transition-state theory on r2SCAN+rVV10 (no better than guessing on published processes) run on bare TiN(100) versus amorphous SiO2 with 4.1 OH per nm², initial uptake of tricarbonyl(trimethylenemethane)ruthenium after the inhibitor 1,2,4-triazole (100 Pa; a full layer wherever it stays), precursor at 10 Pa (remark: this method missed its lab check on sticking probabilities; first steps on ideal surfaces, not a film's selectivity; one patch of a glass that a learned potential made; the limits are for a further step that takes 1 s or no time; the reference surface relaxed to a lower form; the slab has a lower form; this approach missed its lab check on selectivity; uptake on TiN(100) may be too low) finished: lower bound of log10 of the TiN(100)-to-SiO2 uptake-rate ratio at 250 °C = -5.7, lower bound of log10 of the TiN(100)-to-SiO2 uptake-rate ratio at 350 °C = -4.9, upper limit of lg(R_TiN(100)/R_SiO2) at T = 250 °C = -4.2, upper limit of lg(R_TiN(100)/R_SiO2) at T = 350 °C = -1.6